With r2SCAN, we obtain for the Au vacancy on Al-terminated P21/m AuAl(001) (ideal cut, lowest-energy termination, cell with β = 92°) (remark: this method missed its lab check on pure metals' adatoms; its lowest form is Au vacancy plus Al on Au's site plus Au on Al's site; a lower path may exist; may depend on the cell's size; may not be converged with the cell's size; this ideal face wouldn't be stable in equilibrium) an energy barrier to migration at right angles to [010] of 1.15 eV and an E‡ for migration at right angles to [010], relative to the unreconstructed defect configuration of 0.46 eV.